{"formula": "KNa₂Nb₃O₉", "sg": "P3c1, No. 158", "xc": "r2SCAN+rVV10", "remark": "without LO-TO splitting", "highest zone-center phonon [cm-1]": 925}